Simulation summary

At the r²SCAN level, InGaZnO4:Ta (R3m, 11.1% substitution on the Ga site, [Ta] = 1.4×10²¹ cm⁻³) (crystal with separate Ga and Zn layers, neutral dopants in a periodic supercell, undoped r2SCAN lattice parameters, Cs site symmetry, without SOC) (remark: the same calculation in HSE06 missed its lab check; another form is close in energy, and other methods may prefer it) shows an EF − EV of 3.623 eV, an energy upshift ΔE of the fundamental absorption edge of 1.881 eV, an optical effective mass of electrons m*_opt of 0.650 m_e and an unscreened plasma energy ħω_p of 2.40 eV.
According to r²SCAN+rVV10, the reaction Si-H* + P(NMe2)3 → Si-P(NMe2)2* + HNMe2 (ligand exchange on a hydrogen-ended surface) on Si(100)-2×1 fully terminated by H–Si–Si–H dimers (computational cell spanning 1.18 nm^2) (remark: so low a frequency is only rough) has a saddle-point imaginary-mode frequency (lower bound) of 35 cm^-1.